Simulation summary

r2SCAN+rVV10 predicts that Al0.73La0.27O1.091N0.273 glass (remark: a learned potential made the glass) has a density of 4.222 g/cm³, a Young's modulus of 123 GPa, a mean coordination of the cations of 4.89, a mean bond length of 2.081 Å and a formation energy of -2.95 eV/atom.
r2SCAN gives amorphous Fe67Co18B8P7 (remark: a learned potential made the glass) a density of 7.507 g/cm³, a mean coordination of 12.3, a mean bond length of 2.523 Å and a formation energy of -0.00151 eV/atom.
r2SCAN+rVV10 gives Ge24As16Te30Se30 glass (at.%) (remark: a learned potential made the glass) a density of 4.879 g/cm³, a Young's modulus of 20.2 GPa, a mean coordination of 2.65, a mean bond length of 2.519 Å and a formation energy of -0.0350 eV/atom.
a learned potential gives As47Te53 glass (at.%) a density of 5.378 g/cm³, a number density of 31.49 atoms/nm³ and a mean coordination of 2.624.
r2SCAN+rVV10 gives (In2O3)0.481(GeO2)0.326(ZnO)0.193 glass (remark: a learned potential made the glass) a density of 6.205 g/cm³, a Young's modulus of 103 GPa, a mean coordination of the cations of 5.24, a mean bond length of 2.073 Å and a formation energy of -1.76 eV/atom.
r2SCAN+rVV10 gives Ge26Te14Se60 glass (at.%) (remark: a learned potential made the glass) a density of 4.458 g/cm³, a Young's modulus of 17.1 GPa, a mean coordination of 2.54, a mean bond length of 2.429 Å and a formation energy of -0.141 eV/atom.
r2SCAN+rVV10 predicts that (Al2O3)0.29(SiO2)0.452(TiO2)0.168(BaO)0.09 glass (remark: a learned potential made the glass) has a density of 3.061 g/cm³, a Young's modulus of 79.5 GPa, a mean coordination of the cations of 4.54, a mean bond length of 1.881 Å and a formation energy of -3.13 eV/atom.
r2SCAN+rVV10 gives Ge50Te13Se16S21 glass (at.%) (remark: a learned potential made the glass) a density of 4.563 g/cm³, a Young's modulus of 31.8 GPa, a mean coordination of 2.99, a mean bond length of 2.489 Å and a formation energy of -0.0856 eV/atom.
r2SCAN+rVV10 predicts that Ga28Te66Se6 glass (at.%) (remark: a learned potential made the glass) has a density of 5.374 g/cm³, a Young's modulus of 23.6 GPa, a mean coordination of 2.94, a mean bond length of 2.685 Å and a formation energy of -0.205 eV/atom.
a learned potential predicts that (SiO2)0.553(MgO)0.271(La2O3)0.118(Al2O3)0.059 glass has a density of 3.487 g/cm³, a number density of 73.14 atoms/nm³ and a mean coordination of the cations of 4.847.
r2SCAN+rVV10 predicts that (SiO2)0.27(GeO2)0.12(TeO2)0.61 glass (remark: a learned potential made the glass) has a density of 4.554 g/cm³, a Young's modulus of 50.1 GPa, a mean coordination of the cations of 4.12, a mean bond length of 1.849 Å and a formation energy of -1.65 eV/atom.
r2SCAN+rVV10 gives amorphous Al78P12Si10 oxide (remark: a learned potential made the glass) a density of 2.902 g/cm³, a Young's modulus of 118 GPa, a mean coordination of the cations of 4.46, a mean bond length of 1.759 Å and a formation energy of -3.07 eV/atom.
r2SCAN+rVV10 predicts that amorphous Zn71Zr29 oxide (remark: a learned potential made the glass) has a density of 5.550 g/cm³, a Young's modulus of 110 GPa, a mean coordination of the cations of 4.83, a mean bond length of 2.040 Å and a formation energy of -2.33 eV/atom.
r2SCAN+rVV10 predicts that (HfO2)0.684(Ta2O5)0.316 glass (remark: a learned potential made the glass) has a density of 8.724 g/cm³, a Young's modulus of 132 GPa, a mean coordination of the cations of 6.18, a mean bond length of 2.053 Å and a formation energy of -3.37 eV/atom.
r2SCAN+rVV10 predicts that (In2O3)0.423(Al2O3)0.203(ZrO2)0.211(WO3)0.163 glass (remark: a learned potential made the glass) has a density of 5.823 g/cm³, a Young's modulus of 104 GPa, a mean coordination of the cations of 5.30, a mean bond length of 2.038 Å and a formation energy of -2.43 eV/atom.
r2SCAN+rVV10 predicts that As13Sb10Te53Se24 glass (at.%) (remark: a learned potential made the glass) has a density of 5.412 g/cm³, a Young's modulus of 18.2 GPa, a mean coordination of 2.40, a mean bond length of 2.704 Å and a formation energy of 0.0350 eV/atom.